Relaxed structures from a DFT study of a regular Hf-O bond near the interface of HfO2 on Si(001)

They can include metastable forms and reference structures, such as a clean host or a free molecule. Learned potentials proposed many of the starting structures, and made any amorphous part.

A reaction's end (H7Hf39NO90Si104), relaxed in r2SCAN:
241
Lattice="10.8885 0 0 0 10.8885 0 -0.3885 -0.5417 31.6355" pbc="T T T"
O 1.355 9.348 0.161
O 1.201 4.138 0.265
Si 7.651 8.369 0.379
Si 0.17 10.463 0.4
Si 5.371 10.691 0.44
Si 2.421 3.067 0.522
Si -0.009 5.179 0.642
Si 7.454 3.171 0.717
Si 5.835 4.966 0.702
Si 2.408 8.207 0.685
Si 1.248 1.307 1.66
Si 9.337 9.464 1.69
Si 6.55 1.33 1.833
Si 9.312 4.016 1.911
Si 3.986 4.098 1.912
Si 6.705 6.781 1.883
Si 3.939 9.485 1.884
Si 1.149 6.737 1.96
Si 8.027 -0.026 3.101
Si 10.739 2.595 3.13
Si 2.559 0.009 3.164
Si 5.297 8.11 3.224
Si 10.639 8.142 3.195
Si 5.229 2.652 3.269
Si 2.599 5.434 3.26
Si 8.06 5.46 3.283
Si 9.368 1.297 4.53
Si 1.202 4.009 4.517
Si 1.166 9.517 4.509
Si 6.679 9.509 4.517
Si 3.885 1.31 4.612
Si 6.637 4.055 4.562
Si 3.922 6.795 4.615
Si 9.391 6.795 4.643
Si 5.301 -0.046 5.905
Si 10.711 -0.042 5.914
Si 2.538 2.689 5.938
Si 8.016 2.683 5.893
Si 5.28 5.407 5.943
Si 10.769 5.393 5.915
Si 2.528 8.164 5.908
Si 7.999 8.163 5.934
Si 1.177 1.328 7.275
Si 6.651 1.327 7.275
Si 3.91 4.047 7.303
Si 9.377 4.048 7.254
Si 1.211 6.771 7.293
Si 6.642 6.791 7.276
Si 3.919 9.499 7.259
Si 9.363 9.5 7.305
Si 2.563 -0.025 8.608
Si 5.287 2.682 8.648
Si 10.725 2.7 8.629
Si 8.024 5.427 8.6
Si 5.263 8.134 8.625
Si 8 -0.027 8.661
Si 2.565 5.417 8.671
Si 10.721 8.127 8.653
Si 3.899 1.317 9.999
Si 9.378 1.352 9.994
Si 1.183 4.048 10.02
Si 6.668 4.084 9.963
Si 3.941 6.777 10.019
Si 9.358 6.757 10.013
Si 1.223 9.503 9.977
Si 6.607 9.489 10.001
Si -0.123 -0.006 11.325
Si 8.039 2.754 11.323
Si 7.946 8.094 11.348
Si 5.242 -0.044 11.37
Si 2.549 2.68 11.372
Si 5.314 5.406 11.36
Si 10.723 5.413 11.396
Si 2.572 8.149 11.351
Si 6.617 1.42 12.597
Si 9.353 9.502 12.574
Si 3.942 4.04 12.697
Si 1.24 6.78 12.712
Si 1.2 1.334 12.774
Si 9.367 4.065 12.79
Si 6.624 6.738 12.799
Si 3.895 9.471 12.778
Si 8.008 0.054 13.82
Si 10.682 8.158 13.945
Si 5.3 2.697 14.069
Si 2.642 5.415 14.071
Si 2.555 -0.029 14.152
Si -0.118 2.734 14.16
Si 7.991 5.384 14.199
Si 5.227 8.08 14.16
Si 6.697 9.601 15.16
Si 9.268 1.332 15.318
Si 9.458 6.783 15.411
Si 1.107 9.457 15.392
Si 4.011 1.304 15.474
Si 1.322 4.102 15.503
Si 6.583 4.013 15.576
Si 3.903 6.697 15.641
Si 8.131 8.373 16.458
Si 10.368 -0.244 16.61
Si 1.956 7.654 16.603
Si 5.572 0.025 16.735
Si 0.298 5.847 16.72
Si 7.702 2.326 16.775
Si 2.895 2.862 16.815
Si 5.119 5.131 17.109
O 9.205 9.513 17.203
O 6.642 1.157 17.316
O 6.981 7.691 17.352
O 4.002 3.904 17.654
O 2.248 2.001 18.01
H 8.381 2.893 17.966
H 2.209 8.219 17.951
O 5.021 9.983 17.979
O 10.629 0.441 18.078
O -0.101 5.34 18.21
O 5.725 5.705 18.511
H 3.066 6.141 18.538
H 1.632 6.629 19.11
Hf 6.026 8.109 19.066
H 2.063 5.062 19.31
N 2.416 6.017 19.302
Hf 9.278 10.277 19.33
O 7.786 8.988 19.429
Hf 1.08 1.53 19.586
O 3.995 8.06 19.628
O 1.702 10.343 19.584
Hf 3.689 10.089 19.728
O 10.429 2.776 19.79
O 8.588 6.139 19.8
O 8.065 0.921 19.894
O 4.289 1.192 19.98
O 6.093 3.047 20.029
Hf 10.102 4.824 20.023
Hf 4.086 3.26 20.06
O 2.079 3.47 20.223
O 10.193 8.743 20.256
Hf 6.862 5.024 20.423
O 5.572 9.852 20.614
O 6.556 7.147 20.73
O 10.416 0.351 20.812
Hf 6.263 0.981 20.78
O 8.501 3.828 20.778
O 4.649 5.081 20.926
Hf 3.37 6.833 21.241
Hf 8.484 7.863 21.165
Hf 9.213 2.002 21.413
O 0.569 5.254 21.438
O 1.771 1.388 21.474
Hf 0.898 9.685 21.482
O 1.543 7.722 21.618
O 3.048 9.986 21.692
O 7.726 9.86 21.886
O 3.882 2.912 22.131
O 7.326 1.952 22.222
Hf 1.689 3.61 22.295
O 9.2 6.224 22.334
O 4.579 7.71 22.41
O 6.8 4.975 22.454
O -0.209 2.822 22.616
O 5.282 0.512 22.669
Hf 3.232 0.815 22.803
O 2.991 5.438 22.845
O 10.152 8.638 22.754
Hf 5.823 9.193 22.754
Hf 0.205 6.716 22.947
Hf 4.952 4.527 23.194
O 7.498 7.927 23.236
O 9.249 0.774 23.424
O 1.007 10.471 23.421
Hf 8.719 9.738 23.715
O 2.099 2.205 23.827
O 0.852 4.992 24.047
Hf 7.844 5.992 23.982
Hf 0.248 1.42 24.128
Hf 6.819 1.461 24.127
O 5.82 3.157 24.328
O 1.623 7.69 24.344
O 6.779 10.337 24.369
O 5.73 5.945 24.508
O 3.304 -0.297 24.552
O 9.924 6.626 24.798
O 5.05 8.614 24.779
Hf 2.58 5.959 24.935
O 3.648 4.244 25.037
O 8.516 4.38 25.204
Hf 1.649 9.528 25.3
O 0.214 2.817 25.555
O 5.204 1.268 25.667
Hf 10.498 4.773 25.742
O 8.912 9.602 25.71
O 8.007 1.503 25.798
O 7.657 7.016 25.813
O 0.751 0.372 25.857
Hf 4.755 10.234 25.97
Hf 5.682 7.225 26.073
Hf 4.398 2.976 26.334
O 3.65 6.82 26.447
O 1.398 5.628 26.537
Hf 9.407 7.742 26.561
O 0.368 8.64 26.758
O 3.056 9.446 26.849
Hf 7.819 3.27 26.899
O 5.945 4.15 26.863
O 6.267 9.193 27.064
Hf 8.016 -0.155 27.328
O 2.534 2.679 27.314
Hf 0.49 1.804 27.384
O 9.791 3.372 27.384
O 9.888 5.967 27.492
O 9.827 0.475 27.887
O 4.489 0.291 27.99
O 7.118 1.682 28.055
Hf 2.335 6.674 28.09
O 6.125 6.716 28.091
O 8.902 8.869 28.211
O 1.438 0.199 28.59
O 3.684 5.291 28.643
O 7.814 4.317 28.749
Hf -0.064 9.693 28.7
O 4.744 2.938 28.759
Hf 5.847 4.874 28.864
Hf 3.127 9.91 28.878
Hf 10.138 4.628 29.021
O 1.646 8.438 29.032
O 0.57 2.973 29.097
Hf 2.545 3.61 29.127
O 6.943 -0.46 29.212
O 1.22 5.371 29.169
Hf 6.379 8.459 29.173
Hf 5.643 1.154 29.298
O 4.398 8.418 29.26
O 7.502 7.345 30.489
O 10.202 10.206 30.52
O 4.42 -0.054 30.667
O 2.804 2.432 30.728
O 5.355 4.864 30.782
H 7.281 2.286 30.875
O 9.786 5.117 30.908
H 2.674 6.985 31.169
O 6.1 9.005 31.59

A reaction's end (H7Hf39NO90Si104), relaxed in HSE06:
241
Lattice="10.8885 0 0 0 10.8885 0 -0.3885 -0.5417 31.6355" pbc="T T T"
O 1.314 9.35 0.184
O 1.176 4.139 0.299
Si 7.631 8.385 0.409
Si 0.152 10.485 0.416
Si 5.354 10.705 0.443
Si 2.393 3.072 0.565
Si 5.819 4.973 0.744
Si 10.86 5.187 0.663
Si 2.375 8.222 0.71
Si 7.428 3.182 0.767
Si 1.221 1.316 1.692
Si 9.314 9.486 1.705
Si 6.518 1.334 1.857
Si 9.291 4.031 1.935
Si 3.959 4.11 1.94
Si 6.679 6.799 1.908
Si 3.913 9.505 1.889
Si 1.122 6.746 1.981
Si 7.998 -0.018 3.118
Si 10.71 2.605 3.15
Si 2.536 0.019 3.18
Si 5.264 8.127 3.234
Si 10.608 8.154 3.204
Si 5.198 2.658 3.287
Si 2.57 5.445 3.279
Si 8.035 5.474 3.298
Si 9.335 1.309 4.541
Si 1.172 4.018 4.529
Si 1.136 9.526 4.513
Si 6.647 9.518 4.526
Si 3.854 1.318 4.628
Si 6.608 4.066 4.567
Si 3.892 6.81 4.623
Si 9.362 6.808 4.654
Si 5.27 -0.04 5.911
Si 10.678 -0.035 5.914
Si 2.503 2.696 5.946
Si 7.981 2.692 5.896
Si 5.247 5.417 5.941
Si 10.737 5.402 5.919
Si 2.493 8.174 5.908
Si 7.964 8.17 5.939
Si 1.137 1.335 7.276
Si 6.616 1.335 7.272
Si 3.878 4.056 7.297
Si 9.342 4.056 7.251
Si 1.179 6.78 7.289
Si 6.607 6.797 7.276
Si 3.882 9.505 7.256
Si 9.327 9.508 7.301
Si 2.525 -0.019 8.598
Si 5.253 2.692 8.638
Si 10.681 2.705 8.624
Si 7.985 5.429 8.593
Si 5.221 8.137 8.618
Si 10.685 8.132 8.64
Si 7.962 -0.021 8.651
Si 2.527 5.421 8.658
Si 3.857 1.332 9.979
Si 9.33 1.358 9.987
Si 1.142 4.057 10.002
Si 6.636 4.083 9.957
Si 3.906 6.769 10.004
Si 9.322 6.763 9.993
Si 1.183 9.508 9.96
Si 6.562 9.501 9.983
Si 5.201 -0.02 11.345
Si 10.723 0.001 11.302
Si 2.508 2.693 11.348
Si 7.994 2.751 11.328
Si 5.273 5.396 11.347
Si 2.529 8.141 11.318
Si 7.9 8.095 11.31
Si 10.676 5.411 11.375
Si 9.296 9.508 12.529
Si 6.55 1.439 12.609
Si 1.155 1.35 12.739
Si 3.907 4.024 12.688
Si 1.199 6.772 12.678
Si 3.856 9.475 12.716
Si 9.329 4.067 12.782
Si 6.603 6.726 12.76
Si 7.962 0.058 13.788
Si 10.618 8.148 13.878
Si 2.613 5.422 14.035
Si 2.504 -0.039 14.077
Si 5.251 2.716 14.114
Si 5.203 8.094 14.071
Si -0.147 2.74 14.153
Si 7.916 5.344 14.187
Si 6.664 9.584 15.122
Si 9.181 1.368 15.289
Si 9.406 6.767 15.34
Si 1.014 9.493 15.29
Si 3.945 1.222 15.449
Si 1.329 4.095 15.491
Si 3.891 6.75 15.538
Si 6.449 4.116 15.644
Si 8.101 8.353 16.409
Si 10.275 -0.245 16.527
Si 1.907 7.717 16.456
Si 0.277 5.898 16.636
Si 5.531 -0.03 16.716
Si 7.584 2.351 16.728
Si 2.933 2.815 16.806
O 9.162 9.498 17.179
O 6.583 1.124 17.268
Si 4.856 5.226 17.26
O 6.999 7.687 17.356
O 4.197 3.665 17.489
H 2.388 5.584 17.57
H 2.122 8.21 17.846
H 8.306 2.849 17.928
O 10.607 0.394 18.012
O 5.003 9.902 17.966
O 2.266 2.18 18.148
O -0.018 5.464 18.177
N 3.17 5.742 18.199
H 3.171 6.732 18.453
O 5.756 5.733 18.562
H 2.908 5.199 19.039
Hf 6.015 8.001 19.056
Hf 9.271 10.21 19.301
Hf 1.019 1.373 19.454
O 7.754 8.973 19.451
O 3.93 7.911 19.625
O 1.702 10.276 19.566
Hf 3.712 10.011 19.717
O 10.629 2.846 19.798
O 8.131 0.878 19.884
Hf 10.151 4.863 19.938
O 8.617 6.156 19.883
O 4.401 1.049 19.969
O 6.036 2.997 20.117
Hf 4.034 3.1 20.321
O 10.147 8.737 20.327
O 2.521 4.468 20.501
Hf 6.855 4.954 20.457
O 8.55 3.782 20.641
O 5.521 9.709 20.643
O 10.513 0.369 20.781
Hf 6.321 0.836 20.809
O 6.546 7.112 20.761
O 2.145 1.938 21.07
O 4.84 5.053 21.107
Hf 8.414 7.835 21.187
Hf 3.412 6.658 21.261
Hf 9.249 2.016 21.368
O 0.382 5.282 21.524
Hf 0.893 9.579 21.489
O 1.568 7.644 21.618
O 2.985 10.064 21.649
O 7.631 9.932 21.928
O 7.37 1.912 22.206
O 4.108 2.845 22.316
Hf 1.666 3.791 22.287
O 9.179 6.354 22.447
O 4.47 7.696 22.411
O 6.942 4.946 22.516
O -0.196 2.816 22.568
O 5.281 0.452 22.68
Hf 3.219 0.843 22.781
Hf 5.757 9.154 22.812
O 10.23 8.739 22.871
O 3.069 5.419 22.961
Hf 0.195 6.762 23.018
O 1.124 -0.24 23.272
Hf 5.074 4.515 23.272
O 7.467 7.976 23.256
O 9.276 0.758 23.428
O 2.06 2.259 23.682
Hf 8.67 9.755 23.741
Hf 7.876 6.014 24.039
Hf 0.242 1.473 24.108
Hf 6.821 1.484 24.115
O 0.89 5.037 24.07
O 6.075 3.255 24.436
O 1.675 7.716 24.375
O 3.338 -0.266 24.523
O 5.77 5.998 24.537
O 6.721 10.353 24.466
O 5.021 8.601 24.797
O 9.972 6.653 24.862
Hf 2.645 5.973 24.979
O 3.721 4.234 25.122
O 8.584 4.427 25.24
Hf 1.694 9.566 25.298
O 5.15 1.344 25.608
O 0.284 2.854 25.562
O 8.905 9.611 25.726
O 0.764 0.396 25.808
O 8.025 1.504 25.789
Hf 10.548 4.798 25.79
O 7.688 7.052 25.858
Hf 4.816 10.279 25.934
Hf 5.714 7.255 26.129
Hf 4.406 2.984 26.457
O 3.69 6.83 26.504
O 1.447 5.649 26.571
Hf 9.45 7.768 26.591
O 0.385 8.707 26.753
O 3.088 9.494 26.811
Hf 7.827 3.282 26.863
O 5.967 4.172 26.933
O 6.263 9.194 27.083
Hf 8.051 -0.144 27.334
Hf 0.512 1.82 27.381
O 2.54 2.69 27.376
O 9.807 3.382 27.371
O 9.931 5.987 27.527
O 9.859 0.492 27.883
O 4.535 0.317 27.965
O 7.132 1.688 28.039
Hf 2.376 6.664 28.143
O 6.151 6.726 28.14
O 8.943 8.9 28.231
O 1.467 0.216 28.57
O 3.709 5.274 28.691
Hf -0.035 9.721 28.718
O 4.766 2.936 28.798
O 7.858 4.315 28.753
Hf 3.155 9.933 28.836
Hf 5.89 4.879 28.909
Hf 10.121 4.623 29.037
O 1.675 8.463 29.017
O 0.559 2.979 29.101
O 6.971 -0.453 29.215
Hf 2.529 3.62 29.188
O 1.239 5.365 29.203
O 4.396 8.428 29.248
Hf 6.377 8.477 29.205
Hf 5.683 1.156 29.305
O 7.492 7.363 30.522
O 10.226 10.253 30.532
O 4.438 -0.045 30.653
O 2.775 2.433 30.775
O 5.376 4.85 30.819
H 7.245 2.304 30.919
O 9.786 5.119 30.922
H 2.639 7.003 31.192
O 6.082 9.017 31.601

A reaction's end (H7Hf39NO90Si104), relaxed in HSE06:
241
Lattice="10.8885 0 0 0 10.8885 0 -0.3885 -0.5417 31.6355" pbc="T T T"
O 1.316 9.334 0.186
O 1.176 4.123 0.315
Si 7.629 8.383 0.401
Si 0.16 10.476 0.408
Si 5.36 10.711 0.445
Si 2.403 3.066 0.559
Si 5.827 4.965 0.743
Si 10.868 5.179 0.673
Si 2.384 8.212 0.708
Si 7.438 3.174 0.77
Si 1.231 1.304 1.688
Si 9.322 9.475 1.699
Si 6.529 1.329 1.865
Si 9.297 4.021 1.942
Si 3.97 4.098 1.941
Si 6.688 6.79 1.907
Si 3.921 9.497 1.886
Si 1.136 6.737 1.987
Si 8.008 -0.029 3.117
Si 10.719 2.59 3.148
Si 2.54 0.004 3.18
Si 5.27 8.116 3.231
Si 10.615 8.142 3.204
Si 5.206 2.648 3.292
Si 2.582 5.431 3.283
Si 8.039 5.463 3.302
Si 9.345 1.294 4.543
Si 1.182 4.001 4.528
Si 1.144 9.511 4.519
Si 6.656 9.504 4.524
Si 3.861 1.3 4.626
Si 6.615 4.054 4.574
Si 3.903 6.798 4.627
Si 9.371 6.794 4.656
Si 5.277 -0.058 5.909
Si 10.685 -0.051 5.92
Si 2.51 2.675 5.944
Si 7.99 2.676 5.9
Si 10.745 5.382 5.918
Si 2.502 8.156 5.915
Si 7.971 8.155 5.938
Si 5.255 5.405 5.95
Si 1.145 1.317 7.281
Si 6.621 1.316 7.272
Si 3.883 4.034 7.294
Si 9.353 4.038 7.256
Si 1.186 6.756 7.292
Si 6.621 6.784 7.283
Si 3.895 9.487 7.26
Si 9.333 9.488 7.303
Si 2.535 -0.038 8.601
Si 5.262 2.677 8.637
Si 10.687 2.683 8.634
Si 8.005 5.418 8.599
Si 5.231 8.117 8.628
Si 10.69 8.108 8.64
Si 7.962 -0.045 8.652
Si 2.527 5.383 8.66
Si 3.863 1.321 9.978
Si 9.332 1.328 9.986
Si 1.138 4.032 10.026
Si 6.654 4.066 9.95
Si 3.915 6.726 9.993
Si 9.342 6.742 10.015
Si 1.194 9.478 9.953
Si 6.576 9.477 9.998
Si 5.204 -0.031 11.34
Si 10.723 -0.04 11.292
Si 8.009 2.739 11.323
Si 5.294 5.37 11.344
Si 2.526 8.082 11.294
Si 7.92 8.073 11.334
Si 2.506 2.662 11.364
Si 10.687 5.392 11.42
Si 6.561 1.436 12.595
Si 9.327 9.475 12.561
Si 1.132 1.306 12.737
Si 3.907 4.021 12.679
Si 1.221 6.755 12.727
Si 3.847 9.429 12.657
Si 9.323 4.038 12.818
Si 6.606 6.708 12.774
Si 7.992 0.071 13.763
Si 2.436 -0.177 14.013
Si 5.218 8.123 14.043
Si 10.623 8.102 13.951
Si 5.205 2.666 14.092
Si 2.687 5.43 14.077
Si -0.122 2.719 14.176
Si 7.908 5.333 14.232
Si 6.739 9.557 15.073
Si 3.942 1.032 15.287
Si 9.205 1.327 15.303
Si 9.45 6.684 15.423
Si 1.039 9.403 15.4
Si 1.435 4.038 15.485
Si 3.971 6.819 15.575
Si 6.422 4.025 15.654
Si 8.12 8.321 16.407
Si 5.522 -0.122 16.649
Si 1.977 7.619 16.582
Si 10.264 10.592 16.579
Si 7.582 2.294 16.74
Si 2.819 2.435 16.701
Si 0.385 5.8 16.687
O 6.444 1.155 17.236
Si 5.138 5.441 17.221
O 9.14 9.456 17.185
O 6.888 7.82 17.284
H 4.91 2.186 17.65
H 2.862 4.75 17.708
O 1.759 1.893 17.762
O 4.118 2.736 17.773
O 4.941 9.914 17.928
H 8.258 2.78 17.965
H 2.182 8.03 17.992
O 10.473 0.36 18.064
N 3.692 5.052 18.212
O 0.039 5.398 18.211
O 6.005 5.892 18.551
H 3.426 5.968 18.573
Hf 6.011 8.049 19.089
O 7.751 8.945 19.435
Hf 9.195 10.241 19.362
Hf 0.926 1.368 19.46
O 3.925 7.916 19.604
O 1.665 10.286 19.57
Hf 3.686 10.054 19.716
O 10.533 2.847 19.783
O 8.043 0.923 19.9
O 8.634 6.191 19.89
O 4.303 1.123 19.974
O 5.994 3.093 20.038
Hf 10.138 4.873 19.966
Hf 3.968 3.344 20.12
O 10.142 8.763 20.32
Hf 6.875 5.034 20.489
O 2.467 4.653 20.567
O 5.518 9.796 20.604
O 8.519 3.823 20.675
O 10.458 0.39 20.81
Hf 6.213 1.016 20.785
O 6.556 7.183 20.828
O 2.104 2.09 20.942
O 4.836 5.138 21.049
Hf 3.352 6.682 21.214
Hf 8.44 7.871 21.236
Hf 9.207 2.05 21.39
Hf 0.857 9.583 21.49
O 0.323 5.291 21.571
O 1.525 7.663 21.619
O 2.943 10.125 21.64
O 7.699 9.869 21.893
O 7.319 1.994 22.206
O 4.059 2.94 22.214
Hf 1.679 3.841 22.291
O 4.428 7.756 22.369
O 6.901 4.961 22.535
O 9.138 6.348 22.476
O 5.279 0.511 22.648
O -0.208 2.831 22.557
Hf 3.252 0.925 22.7
O 10.174 8.721 22.849
Hf 5.764 9.149 22.755
O 3.07 5.483 22.972
Hf 0.164 6.77 23.037
Hf 5.023 4.539 23.241
O 1.035 -0.268 23.299
O 7.45 7.989 23.314
O 9.215 0.814 23.439
O 2.049 2.255 23.634
Hf 8.651 9.781 23.747
Hf 0.224 1.496 24.092
Hf 6.828 1.519 24.126
O 0.893 5.062 24.085
Hf 7.843 6.021 24.064
O 5.97 3.256 24.434
O 1.647 7.746 24.371
O 6.714 10.389 24.404
O 3.328 -0.204 24.47
O 5.741 6.012 24.547
O 5.017 8.627 24.767
O 9.958 6.664 24.878
Hf 2.64 6.02 24.98
O 3.678 4.261 25.106
O 8.573 4.429 25.254
Hf 1.68 9.616 25.251
O 0.279 2.877 25.547
O 5.182 1.344 25.628
O 8.869 9.626 25.734
O 0.762 0.435 25.804
O 8.012 1.53 25.809
Hf 10.546 4.82 25.796
O 7.677 7.047 25.89
Hf 4.794 10.296 25.896
Hf 5.703 7.287 26.117
Hf 4.427 3.017 26.406
O 3.685 6.867 26.51
O 1.445 5.679 26.579
Hf 9.44 7.788 26.597
O 0.361 8.755 26.732
O 3.074 9.534 26.778
Hf 7.844 3.3 26.902
O 5.981 4.184 26.932
O 6.245 9.218 27.068
Hf 8.043 -0.123 27.349
Hf 0.524 1.846 27.369
O 2.556 2.707 27.355
O 9.828 3.41 27.381
O 9.938 6.013 27.543
O 9.86 0.517 27.877
O 4.532 0.331 27.963
O 7.148 1.71 28.074
Hf 2.38 6.679 28.147
O 6.134 6.743 28.134
O 8.936 8.923 28.237
O 1.468 0.239 28.565
O 3.72 5.291 28.688
Hf -0.037 9.744 28.696
O 4.768 2.955 28.798
O 7.863 4.338 28.769
Hf 3.148 9.951 28.802
Hf 5.889 4.897 28.909
Hf 10.15 4.645 29.046
O 1.669 8.479 28.995
O 0.583 2.995 29.1
O 6.959 -0.445 29.215
Hf 2.556 3.625 29.172
O 1.255 5.377 29.218
O 4.383 8.447 29.248
Hf 6.363 8.489 29.193
Hf 5.669 1.17 29.302
O 7.476 7.364 30.513
O 10.237 10.253 30.529
O 4.449 -0.026 30.666
O 2.785 2.442 30.771
O 5.376 4.85 30.823
H 7.268 2.295 30.928
O 9.798 5.122 30.936
H 2.647 6.993 31.19
O 6.084 9.019 31.611
